Hf(N(CH3)2)4(NH) adsorbed on Hf/N-terminated HfN(100)
functional: RPBE//rev-vdW-DF2
remark: the same calculation in rev-vdW-DF2 missed its lab check; the program warned about an electronic state
formation energy w.r.t. Hf(s) + CH4(g) + NH3(g) + H2(g): 5.92 eV

CH2CH on Al/Co-terminated CoAl(110)
functional: optB88-vdW//rev-vdW-DF2
remark: the same calculation in rev-vdW-DF2 missed its lab check
formation energy w.r.t. CH4(g) + H2(g): 1.57 eV

N vacancy in the near-interface region of Si3N4 on polar-face Al0.25Ga0.75N, a-Si3N4/Al0.25Ga0.75N(000-1) N-face, interface 2, 2.3 Å into the a-Si3N4, site bonded to 3 Si, E_F = E_VBM(Al0.25Ga0.75N), N2 molecule reference
functional: DFT (r2SCAN)
remark: one site in one model; the defect moves or rebonds away from this site; not converged with the cell's size; not checked against measurements
E_form(q = -1): 5.00 eV
E_form(q = -2): 9.79 eV
E_form(q = -3): 13.35 eV

an interstitial N2 molecule in amorphous In-Ga-Zn oxide (In:Ga:Zn = 5:1:3), at a site beside a void where it rests at charge 0 as an N2 molecule, with N bonded to In at 2.63 Å, and N bonded to Zn at 2.14 Å, Fermi level at the conduction band minimum, against N2 gas
functional: DD-PBE0
remark: a learned potential made the glass; not checked against measurements; without dispersion; one site in one model
E_form, charge state 0: 2.14 eV

Mo(NH3)F5 bound to the (001) face of β-Mo2N terminated by both molybdenum and nitrogen
functional: r2SCAN+rVV10//rev-vdW-DF2
remark: the same calculation in rev-vdW-DF2 missed its lab check
formation energy w.r.t. Mo(s) + HF(g) + NH3(g) + H2(g): -6.78 eV

nitrogen substituting for oxygen in amorphous indium gallium oxide with In:Ga = 2:1, fourfold oxygen site, In–O bonds of 2.12, 2.15, 2.24 and 2.26 Å before substitution, ε_F at the CBM, ½N2 and ½O2 as references
functional: DD-PBE0
remark: a learned potential made the glass; not checked against measurements, and a related check on crystals missed; one site in one model
E_form, charge state +1: 4.87 eV
E_form, charge state -1: 3.50 eV

fluorine substituting for oxygen in amorphous indium gallium zinc oxide (In:Ga:Zn = 2:1:1), where the host O had bonds of 1.97 Å to Zn and 2.16, 2.18 and 2.26 Å to In, Fermi level at the bottom of the conduction band, with respect to 1/2 F2 and 1/2 O2
functional: hybrid DFT (HSE06)
remark: a learned potential made the glass; not checked against measurements; one site in one model
E_form, charge state +1: -1.25 eV
E_form, charge state -1: 0.28 eV

Rh(cod)Cp adsorbed on Rh(211), cod: 1,5-cyclooctadiene
functional: rev-vdW-DF2
remark: this method missed its lab check
formation energy (against Rh(cod)Cp(g)): -3.16 eV
formation energy with Rh(s), CH4(g) and H2(g) as reference states: 10.77 eV

vacant O site near the interface of amorphous Al2O3 on bixbyite-phase In2O3(001), 0.0 Å into the bixbyite In2O3 from interface 1, at a site bonded to 1 Al + 2 In, Fermi level at the VBM of bixbyite In2O3, against O2 molecules
functional: HISS
remark: one site in one model; not checked against measurements
E_form(q = +1): 2.09 eV

Si(CH3)2(N(C(CH3)(NCH3))(CH3))* on Ir(111)
functional: r2SCAN+rVV10//rev-vdW-DF2
remark: the same calculation in rev-vdW-DF2 missed its lab check
formation energy ΔE_f with respect to gaseous CH4, NH3, SiH4 and H2: 1.74 eV

Ta(HN(CH3)2)(N(CH3)2)2(NH2) adsorbed on N-terminated ε-TaN(10-11)
functional: r2SCAN+rVV10//rev-vdW-DF2
remark: the same calculation in rev-vdW-DF2 missed its lab check
formation energy w.r.t. Ta(s) + CH4(g) + NH3(g) + H2(g): 0.96 eV

interstitially incorporated O2 molecule in underdense amorphous InGaZnO4 (density 4.75 g cm⁻³), E_F = E_CBM, with respect to O2(g), site bordering a void, geometry at charge 0: spin-triplet O2, both O atoms without metal bonds
functional: HISS
remark: a learned potential made the glass; not checked against measurements, and a related check on crystals missed; without dispersion; one site in one model
E_form, charge state 0: -0.04 eV
E_form, charge state -1: -1.39 eV
E_form, charge state -2: -1.77 eV

an interstitial N2 molecule in amorphous In-Ga-Zn oxide (In:Ga:Zn = 2:3:1), at a site beside a void where it rests at charge 0 as an N2 molecule, with N bonded to no metal, and N bonded to no metal, Fermi level at the conduction band minimum, against N2 gas
functional: HSE06 (relaxed in HSE06)
remark: a learned potential made the glass; not checked against measurements; without dispersion; one site in one model; includes a lasting rearrangement of the glass
E_form, charge state 0: 1.38 eV

fluorine substituting for oxygen in amorphous indium gallium zinc oxide (In:Ga:Zn = 1:2:1), O site with initial bond lengths O–Zn 1.93, 1.94, 2.01 Å and O–Ga 2.02 Å, Fermi level at the CBM, chemical potentials from ½F2 and ½O2
functional: DFT (r2SCAN)
remark: a learned potential made the glass; not checked against measurements; one site in one model
E_form, charge state +1: -1.37 eV

RuH adsorbed on Al-terminated RuAl(100)
functional: optB88-vdW//rev-vdW-DF2
remark: the same calculation in rev-vdW-DF2 missed its lab check
formation energy referenced to solid ruthenium and H2 gas: 0.98 eV

Ti(NH3)I on N/Ti-terminated TiN(100)
functional: r2SCAN+rVV10//rev-vdW-DF2
remark: the same calculation in rev-vdW-DF2 missed its lab check
formation energy w.r.t. Ti(s) + HI(g) + NH3(g) + H2(g): -2.21 eV